Ag4CdCa (space group F-43m) was studied in GGA-PBEsol, where its density of states within about 0.2 eV of the Fermi level equals 0.515 states/eV per atom, its shear modulus (Hill average) equals 27.24 GPa, its Young's modulus (Hill average) equals 73.41 GPa, its elastic constant C11 equals 106.2 GPa, its elastic constant C12 equals 67.10 GPa and its elastic constant C44 equals 34.04 GPa.
Sn3S4Te2 (space group P3m1) was studied in r2SCAN+rVV10, where its lattice constant a equals 3.796 Å, its lattice constant c equals 18.79 Å, its density equals 5.237 g/cm³ and its mean distance to the nearest neighbour equals 2.676 Å.
Within r2SCAN meta-GGA, rocksaline MoMgN2 (+4.5% biaxial strain in the (10-10) plane, other dimensions held) is found to have a mean distance to the nearest neighbour of 2.146 Å, a shortest distance from Mg to its first shell of neighbours of 2.205 Å and a longest distance from Mg to its first shell of neighbours of 2.258 Å.
Within PBEsol+D3, SrRb2O2 (space group P-3m1) (remark: doubtful: it relaxed to a cell whose proportions differ from the given one's by over 8%) is found to have a lowest optical phonon at the zone centre (negative if imaginary) of 68.15 cm⁻¹.
Pd3In (space group Pm-3m) (+1% uniaxial strain along [001]) was studied in PET-OMAD-S (machine-learned potential) (remark: without LO-TO splitting), where its highest zone-center phonon frequency equals 202 cm⁻¹.
Within GGA-PBEsol, Al3V2Nb (space group C2/m) is found to have a lowest optical phonon at the zone centre (negative if imaginary) of 182.4 cm⁻¹.
HfZrMoRh (space group P4mm) was studied in PET-OMat-S (machine-learned potential) (remark: without LO-TO splitting), where its highest zone-center phonon frequency equals 205 cm⁻¹.
Within PET-OMAD-S (machine-learned potential), BeK2Rb2As2 (space group R-3m) is found to have an elastic constant C44 of 2.60 GPa, a Poisson's ratio (Hill average) of 0.341, a longitudinal speed of sound in a polycrystal of 2.893 km/s, a transverse speed of sound in a polycrystal of 1.420 km/s and an elastic Debye temperature of 144.4 K.